Computed values

Q: What does r2SCAN give for Sr2Ti2Sb2OF2 [I4/mmm, No. 139] (+2.25% biaxial strain in the (001) plane)?
A: The lattice strain Δd/d0 of the (001) planes is -2.414 %.

Q: What does r2SCAN give for BaSr3Zr4O12 [P-42m, No. 111] (-0.5% biaxial strain in the (001) plane)?
A: The lattice strain Δd/d0 of the (001) planes is 0.279 %.

Q: What does r2SCAN give for AuCu2GaS4 [I-42m, No. 121] (+1% biaxial strain in the (001) plane)?
A: The lattice strain Δd/d0 of the (001) planes is -1.520 %.

Q: What does PBEsol give for Sm4SbSe3 [I4/mmm, No. 139] (-1% biaxial strain in the (001) plane)?
A: The lattice strain Δd/d0 of the (001) planes is 0.080 %.